DFT results

Task: estimate the rev-vdW-DF2 result for ZrSeTe (space group #187).
Answer: N(E) within ~0.4 eV of E_F 0.540 states/eV per atom